Simulation summary

Compound	Symmetry	System	Theory	Remark	Result
Ca2 Cd1 Co3	R-3m, no. 166	-	r2SCAN+rVV10	-	longitudinal speed of sound in a polycrystal 4.465 km/s; transverse speed of sound in a polycrystal 2.357 km/s; elastic Debye temperature 301.0 K
Nb3Se4	P63/m	-	vdW-DF-cx	-	density of states within about 0.4 eV of the Fermi level 0.438 states/eV per atom
Sb1 Y2	P4/nmm, no. 129	-	SCAN	-	density of states within about 0.2 eV of the Fermi level 0.742 states/eV per atom
Co2 Ni1 Ti1	P4/mmm, no. 123	2.5 GPa	PBEsol	-	net magnetic moment 0.4 μB/atom
Br1 Cl5 Cs2 Ni1	I4mm, no. 107	(001) in-plane biaxial strain of +1.2%	PBEsol	doubtful	mean electron effective mass 0.97 m_e
Mg2Cu3Si-type Mn2Co3Ge	-	(11-20) in-plane biaxial strain of -1%	PBEsol	-	volume 12 Å³/atom
1T-ZrTe2	P-3m1, no. 164	+2% strain along [11-20], no Poisson relaxation	v2-sregTM	-	density of states within about 0.2 eV of the Fermi level 0.251 states/eV per atom; mean Fermi velocity 3.711 10⁵ m/s
Cd2 Hg2 S3 Se1	Pm, no. 6	-	PET-MAD-S 1.6 (machine-learned potential)	without LO-TO splitting	highest zone-center phonon frequency 278 cm-1
Cu2 O5 Se2 Sr3 Y2	I4/mmm, no. 139	-	HSE06	-	theoretical smallest direct gap 2.349 eV
Ag1 O8 S2 Y1	C2/m, no. 12	-	PBEsol	-	formation energy -1.8 eV/atom
Cu1 Fe1 O2	C2/m, no. 12	+2.4% (001) biaxial strain, out-of-plane dimension fixed	MACE-MPA-0 (machine-learned potential)	doubtful	energy relative to the unstrained cell 10.99 meV/atom; mean in-plane stress, positive in tension 5.787 GPa
Fe1 Ga2 Hf1 Mn1	I-4m2, no. 119	-	LDA	-	volume 14 Å³/atom
Cr1 Pd6 W1	Pmm2, no. 25	at the lattice parameters of WCrNi6	r2SCAN	-	net magnetic moment 0.0 μB/atom
ScAgCd2	Fm-3m	-	HSE06	doubtful: it includes the strain energy of another functional's geometry	formation energy -0.2 eV/atom
HfTiNi2Cu2In2	P-4m2	P-4m2 order with 67% unlike pairs	BEEF-vdW	-	theoretical band gap 0.0 eV
Fe4 Ga1 Ni2 Sn1	P-4m2, no. 115	-	MS-B86bl	-	net magnetic moment 1.3 μB/atom